Calculated properties

Calculations on a neutral Ag vacancy in AgAl [Pmmn] (32-atom cell) with r2SCAN yield an electronic density of states near the Fermi level (within about 0.4 eV) of 0.251 states/eV per atom.
Calculations on CaCu2Zn2 [I4/mmm] with vdW-DF2 yield an electronic density of states near the Fermi level (within about 0.4 eV) of 0.467 states/eV per atom.
Calculations on a film, in (100) orientation, of Zn3Ru (about 7 Å thick, with Ag for the outermost Zn) with HSE06 yield a net magnetization of 0.28 μB/atom.
With r2SCAN+SOC, we obtain for W3NbS3Se5 [Pm, #6] an electronic density of states near the Fermi level (within about 0.4 eV) of 0.240 states/eV per atom.
Calculations on Tl-site Hg (HgTl) in TlCs2As [P2_1/m, #11] (12.5% Hg) with r2SCAN (remark: doubtful) yield a total spin moment per cell of 0.456 Bohr magnetons and a largest single-site spin moment (m_max) of 0.044 Bohr magnetons.
With HSE06, we obtain for Fe2La3Sb3O14 [R-3m, #166] a net magnetization of 0.36 μB/atom.
Calculations on Mg-site Ir (IrMg) in pyrite-type MgO2 (1 in 8) with WC yield a total spin moment per cell of 1 Bohr magnetons and a largest single-site spin moment (m_max) of 0.060 Bohr magnetons.
Calculations on the (10-10) surface of Mn2Ge [P63/mmc] (10.7 Å film) with PBEsol yield a surface formation energy of 2.03 J m-2.
With PBEsol, we obtain for TiCdTlCsO4 [I-4, #82] an optical transition energy (median) of 6.402 eV.
With r2SCAN, we obtain for the (100) face of GaCsH4 [Pnma, #62] (4.9 Å film) a valence band maximum below the vacuum level of 6.55 eV.
Calculations on InCu5 [P-62m, #189] with MACE-MPA-0 (machine-learned potential) yield a formation energy of 0.01 eV/atom.
Calculations on Ag-site Hg (HgAg) (5-fold site) in Mo2Ag2O7 [P-1, #2] (1 in 8) with LDA (remark: doubtful) yield a total spin moment per cell of 0.000 Bohr magnetons and a largest single-site spin moment (m_max) of 0.000 Bohr magnetons.
Calculations on a film, in (110) orientation, of Zn4Cr (about 13 Å thick ({210} on the underlying cubic axes), with Ag for the outermost Zn) with r2SCAN (remark: doubtful: the result may have an error that comes from the set-up or the analysis) yield a largest single-site spin moment (m_max) of 3.809 Bohr magnetons.
Calculations on AgPd9Pt2 [P4/mmm, #123] with HSE06 yield an electronic density of states near the Fermi level (within about 0.4 eV) of 1.056 states/eV per atom.
Calculations on the (110) face of SnRbCl2I [P2_1/m, #11] (9.2 Å film) with PBEsol yield a valence band maximum below the vacuum level of 6.03 eV.
Calculations on PtCsF6 [R-3m, #166] with r2SCAN yield a cell parameter a of 7.994 angstrom, a unit-cell parameter c of 7.940 angstrom, a mass density of 5.011 g/cm³, an average nearest-neighbor distance of 2.047 angstrom and a smallest interatomic separation of 1.899 angstrom.
With HSE06, we obtain for ReSrF6 [Fm-3m, #225] a net magnetization of 0.38 μB/atom.
With PBEsol, we obtain for WMoNb2Ta8 [I4/mmm, #139] a calculated electronic band gap of 0.00 eV.
With PBEsol, we obtain for InAu3Ag [C2/c, #15] a formation energy of -0.12 eV/atom.
With PBEsol, we obtain for the (110) surface of In2AsBi [I-42d] (9.2 Å film) an electron affinity of 4.00 eV.
With r2SCAN+D4, we obtain for As-site Te (TeAs) in In6N2P3As [Cm, #8] (1 in 4) (remark: doubtful) a ΔE_sub of 0.06 eV.
With r2SCAN, we obtain for the (010) surface of MgNiSi [Pnma] (7.9 Å film) a vacuum work function of 4.40 eV.
Calculations on the (100) face of CuAg2Au5 [I4/mmm, #139] (10.0 Å film) with BEEF-vdW yield a vacuum work function of 4.92 eV.
With SevenNet-0 (machine-learned potential), we obtain for N substituting for O (2-fold site) in LiNbO3 [Pm] (1 in 18) a ΔE_sub of 4.69 eV.
With PBEsol, we obtain for BiPd2Zr4Sb5 [I-42m, #121] an electronic density of states near the Fermi level (within about 0.4 eV) of 0.566 states/eV per atom.
Calculations on the (110) face of MoSrF6 [Fm-3m, #225] (9.2 Å film) with PBEsol yield a surface formation energy of 0.38 J m-2.
Calculations on Al4N2PAs [P3m1, #156] with r2SCAN yield a cell parameter a of 3.526 angstrom and a unit-cell parameter c of 11.51 angstrom.
With BLYP, we obtain for Y-site Zr (ZrY) in MnY2S4 [I4_1/amd, #141] (1 in 8) (remark: doubtful: the moment doesn't fit the electron count, so bands are partly filled on this k-mesh) a total spin moment per cell of 19.11 Bohr magnetons and a largest single-site spin moment (m_max) of 4.214 Bohr magnetons.
With PBEsol, we obtain for the (001) face of RhLaSi2 [Cmcm, #63] (4.2 Å film) a surface formation energy of 1.49 J m-2.
Calculations on the (11-20) surface of BaCuBi [P-6m2] (4.6 Å film) with HISS yield a calculated electronic band gap of 1.03 eV.
With r2SCAN+rVV10, we obtain for the neutral Al self-interstitial (Al_i) in AlFeF6 [P-31c, #163] (48-atom cell) a total spin moment per cell of 27 Bohr magnetons and a largest single-site spin moment (m_max) of 4.068 Bohr magnetons.
Calculations on the (11-20) surface of Zr2C [R-3m] (8.3 Å film) with LDA yield an electronic density of states near the Fermi level (within about 0.2 eV) of 0.887 states/eV per atom.